Simulation summary

With HISS, we obtain for ZnCuPdLa (space group R3m) a θD from elastic constants of 236.5 K.